Computed values

Task: estimate the PBEsol ΔSCF on r2SCAN+rVV10 geometries result for a surface Co atom (bonded to H and 9 Co; level with the adsorbate-free surface's top heavy atom; one of 2 alike) beside the adsorbed product of the step B2H6 → H* + B2H5* (B2H6 dissociates at its B-H bond) on bare Co(0001) (coverage 1.19 per nm²) (remark: its lab check passed, but had no case like this; its calibration, in a metal, may not carry over; the product may have lower forms; about the mean of a spin-split line).
Answer: BE(Co 2p3/2) relative to the Fermi edge with single-line experimental calibration 778.18 eV